First-principles data

r²SCAN run on orthorhombic yttrium germanide Y2Ge (Pnma, no. 62) finished: V/N = 26.0 A^3/atom